Calculated properties

rVV10 gives GeSc2Se2Te2 (#160) a lattice parameter along the a axis of 3.991 Å and a c-axis lattice parameter of 41.37 Å.
GGA-PBEsol predicts that CuO (P42/mmc) has a lattice parameter along the a axis of 2.898 Å, a c-axis lattice parameter of 5.101 Å, a mass density of 6.166 g/cm^3, an average nearest-neighbor distance ⟨dNN⟩ of 1.930 Å and a minimum interatomic distance of 1.930 Å. Experimentally, CuO (tenorite, C2/c) has a density of 6.4 g/cm³.
GGA-PBEsol gives Ni_Mn in FeMn (#221) (Ni doping level: 6.25%) a lattice parameter along the a axis of 2.773 Å, an average of the 8 shortest interatomic distances from the doping site of 2.416 Å and a relative change in volume per atom of 0.004 %.
DFT-LDA predicts that Pt_Co in MoCoAl10 (#148) (1/4 substitution) has a lattice parameter along the a axis of 4.866 Å, a c-axis lattice parameter of 25.76 Å, an average of the 12 shortest interatomic distances from the doping site of 2.774 Å and a relative change in volume per atom of 1.009 %.
GGA-PBEsol gives Si5Ge3 (#215) a lattice parameter along the a axis of 5.511 Å.
GGA-PBEsol predicts that Zn_Al (next to 8 Al and 4 Mg) in MgAl3 (#65) (1/24 substitution) has a lattice parameter along the a axis of 5.803 Å, a length of lattice vector b of 8.169 Å, a c-axis lattice parameter of 2.945 Å, an average of the 12 shortest interatomic distances from the doping site of 2.899 Å and a relative change in volume per atom of -0.331 %.
GGA-PBE predicts that MgCdSSe (#156) has a lattice parameter along the a axis of 4.210 Å, a c-axis lattice parameter of 6.868 Å, a mass density of 3.903 g/cm^3, an average nearest-neighbor distance ⟨dNN⟩ of 2.553 Å and a minimum interatomic distance of 2.518 Å.
PBE+D3(BJ) predicts that WMo3S8 (#25) has a lattice parameter along the a axis of 3.150 Å, a length of lattice vector b of 12.08 Å and a c-axis lattice parameter of 5.456 Å.
r2SCAN meta-GGA gives Sn_Bi in In2GaP2Bi (#156) (1/4 substitution) a lattice parameter along the a axis of 4.236 Å, a c-axis lattice parameter of 10.55 Å, an average of the 4 shortest interatomic distances from the doping site of 2.650 Å and a relative change in volume per atom of -0.835 %.
PBE+D3(BJ) gives TaSnSe4 (P2/m) a lattice parameter along the a axis of 5.912 Å, a length of lattice vector b of 3.625 Å, a c-axis lattice parameter of 6.784 Å, a mass density of 7.032 g/cm^3, an average nearest-neighbor distance ⟨dNN⟩ of 2.621 Å and a β angle of the conventional unit cell of 91.30 degrees.
GGA-PBEsol predicts that Ni_Rh (site 2 of 4) in RhCo2 (#156) (Ni doping level: 8.33%) has a lattice parameter along the a axis of 2.564 Å, a c-axis lattice parameter of 24.39 Å, an average of the 12 shortest interatomic distances from the doping site of 2.579 Å and a relative change in volume per atom of -0.718 %.
GGA-PBEsol predicts that Ti_Al (site 1 of 2) in InGaAl2Se6 (#1) (Ti doping level: 25%) has a lattice parameter along the a axis of 6.771 Å, a length of lattice vector b of 6.746 Å, a c-axis lattice parameter of 6.800 Å, an average of the 4 shortest interatomic distances from the doping site of 2.446 Å and a relative change in volume per atom of 0.961 %.